First-principles data

r2SCAN+D3(BJ) gives ZrSnSe2Te2 (P-3m1, trigonal) an electronic DOS in a window of about ±0.2 eV centered on the Fermi energy of 0.244 states/eV per atom.
HSE06 hybrid DFT gives NiO2 (Fm-3m) (remark: doubtful: a missing or small moment may come from starting with too little spin, or none) a calculated band gap of 0.0 eV.